Computed values

r²SCAN+rVV10 shifted to the HSE06 gap gives Fr$_{4}$NpO$_{5}$ (I4) a long-wavelength refractive index of 1.86, an electronic contribution to the dielectric constant of 3.48, an index of refraction n for 589 nm light of 1.90, a Δn(λ → ∞) of 0.082, a birefringence Δn at 589 nm of 0.086 and a reciprocal dispersive power of 37.

r²SCAN+rVV10 shifted to the HSE06 gap gives K$_{2}$(NH$_{3}$)H$_{2}$ (Cm) a long-wavelength refractive index of 1.57, an electronic contribution to the dielectric constant of 2.47, an index of refraction n for 589 nm light of 1.61, a Δn(λ → ∞) of 0.053, a birefringence Δn at 589 nm of 0.062 and a reciprocal dispersive power of 22.